DFT results

Within PBEsol, wurtzite ZnO with Cd on 8.33% of the cation sites ((0001) film at +3% biaxial strain, one quasi-random Zn44Cd4O48 cell, single domain) (remark: not checked against measurements; the gap is narrow, which makes responses unsure) is found to have a piezoelectric coefficient e33 of 1.77 C/m², a piezoelectric coefficient e31 of -0.38 C/m², a piezoelectric coefficient e15 of -0.39 C/m² and an effective e31 of a clamped film of -1.54 C/m². Ba,Ta-codoped polar orthorhombic ZrO2 (Pca2₁) with 6.25% Ba and 12.5% Ta on the cation sites (zero stress, single Zr26Ta4Ba2O64 SQS, single domain, axis 1 ∥ long axis, axis 3 ∥ P (fluorite reference)) was studied in r2SCAN (remark: not checked against measurements), where its piezoelectric coefficient e33 equals -1.86 C/m², its piezoelectric coefficient e31 equals -3.15 C/m², its piezoelectric coefficient e32 equals -2.64 C/m², its piezoelectric coefficient e15 equals -0.46 C/m² and its piezoelectric coefficient e24 equals 0.51 C/m².